First-principles data

Crystal	Symmetry	Case	Method	Remark	Result
barium magnesium silicide (BaMg5Si3)	Cmcm, orthorhombic	-	HSE06 + SOC	-	undoped carriers of each sign (300 K) 3.6e+18 per cm³; undoped carriers of each sign (600 K) 2.1e+19 per cm³; undoped carriers of each sign (900 K) 5.2e+19 per cm³
Zn4CdTe4Se	Imm2, orthorhombic	-	r2SCAN+rVV10	-	vibrational free energy (50 K) 22 meV/atom; vibrational free energy (100 K) 16 meV/atom; vibrational free energy (200 K) -10 meV/atom; vibrational free energy (298 K) -47 meV/atom; vibrational free energy (600 K) -206 meV/atom; vibrational free energy (1000 K) -477 meV/atom
Mg2In2SeS4	P-3m1	at 600 K	r2SCAN+rVV10	-	frequency below which heat is carried in 100 nm grains (50%) 69 cm-1; frequency below which heat is carried in 100 nm grains (90%) 116 cm-1
lithium gold iodide (LiAuI4)	P2_1/c, monoclinic	-	r2SCAN and r2SCAN+rVV10	-	electronic permittivity 7.84; ionic permittivity 3.77; refractive index 2.80; birefringence 0.708; reflectance below the gap 0.224; electronic polarisability 33.1 Å³ per formula unit
manganese titanium oxide (MnTi2O5)	Cmcm, orthorhombic	-	r2SCAN+U	-	vibrational free energy (50 K) 69 meV/atom; vibrational free energy (100 K) 68 meV/atom; vibrational free energy (200 K) 60 meV/atom; vibrational free energy (298 K) 45 meV/atom; vibrational free energy (600 K) -36 meV/atom; vibrational free energy (1000 K) -199 meV/atom
Cr2BiSbO8	Cmmm, orthorhombic	-	r2SCAN+U	without LO-TO splitting	top optical phonon 745 cm-1
strontium manganese oxide (SrMnO4)	P2_1/c, monoclinic	-	r2SCAN+U	-	mean on site force constant (Sr) 84 N/m; mean on site force constant (Mn) 880 N/m; mean on site force constant (O) 239 N/m
Nb2O3	R-3	holes	HSE06 + SOC	-	Seebeck coefficient at 300 K (doping 1e+18 per cm³) 500 μV/K; Seebeck coefficient at 300 K (doping 1e+19 per cm³) 304 μV/K; Seebeck coefficient at 300 K (doping 1e+20 per cm³) 125 μV/K; Seebeck coefficient at 300 K (doping 1e+21 per cm³) 28 μV/K
KPF6	R-3	-	r²SCAN	-	rms displacement along one axis at 0 K (K) 0.067 Å; rms displacement along one axis at 0 K (P) 0.049 Å; rms displacement along one axis at 0 K (F) 0.071 Å
Ga7S10	R32	holes	r2SCAN + SOC	The holes are so heavy that they may hop rather than move in bands, which the calculation assumes	highest power factor over relaxation time (300 K) 5.2 ×10¹⁰ W/(m K² s); highest power factor over relaxation time (600 K) 8.9 ×10¹⁰ W/(m K² s); highest power factor over relaxation time (900 K) 12 ×10¹⁰ W/(m K² s)
SiTe2	P21/c	holes	r2SCAN + SOC	The undoped crystal's own electrons and holes change the coefficient by 10 μV/K or more up to 10¹⁸ per cm³ at 900 K, and the second set's often at heavier doping and lower temperature too. Those values hang on the gap, and on giving electrons and holes the same relaxation time. r2SCAN usually makes a gap too narrow. HSE06 gives these bands a gap of 1.17 eV	Seebeck coefficient at 600 K (doping 1e+18 per cm³) 551 μV/K; Seebeck coefficient at 600 K (doping 1e+19 per cm³) 358 μV/K; Seebeck coefficient at 600 K (doping 1e+20 per cm³) 197 μV/K; Seebeck coefficient at 600 K (doping 1e+21 per cm³) 101 μV/K
B2S2O9	C2, monoclinic	absolute temperature 600 K	r2SCAN+rVV10	-	cubic forces at classical thermal displacements percent of harmonic 18; four phonon percent of heat carrying phonons scattering 21; tunnelling percent of conductivity 9
scandium indium sulfide (ScIn2S4)	Imma, orthorhombic	-	r²SCAN	-	highest phonon frequency 325 cm-1; mean phonon frequency 178 cm-1; Debye temperature of the mean phonon frequency 342 K; widest phonon gap 0 cm-1; zero point energy 33.1 meV/atom; isochoric specific heat at 298 K 0.403 J/(g K)
zinc palladium gallium oxide (ZnPdGaO4)	C2/m, monoclinic	-	r²SCAN	-	mean on site force constant (Zn) 145 N/m; mean on site force constant (Pd) 450 N/m; mean on site force constant (Ga) 246 N/m; mean on site force constant (O) 201 N/m
ScRhTe	F-43m	-	r2SCAN + SOC	The undoped crystal's own electrons and holes change the coefficient by 10 μV/K or more up to 10¹⁹ per cm³ at 900 K, and the second set's often at heavier doping and lower temperature too. Those values hang on the gap, and on giving electrons and holes the same relaxation time. r2SCAN usually makes a gap too narrow. HSE06 gives these bands a gap of 0.91 eV	undoped carriers of each sign (600 K) 5.2e+16 per cm³; undoped carriers of each sign (900 K) 1.4e+18 per cm³
ZrP2Se6	R3, rhombohedral	-	r2SCAN + SOC	-	undoped Seebeck coefficient (900 K) 44 μV/K